First-principles data

Formula  Space group  Case  Theory  Result
intermetallic Rh₂Ni₃  I4/mmm  -  vdW-DF-cx  magnetic moment 0.22 Bohr magnetons per atom
K2BaIrO4  I-4m2  -2% biaxial strain in the (001) plane  MACE-MPA-0 (machine-learned potential)  cell volume per atom 17.8 Å^3/atom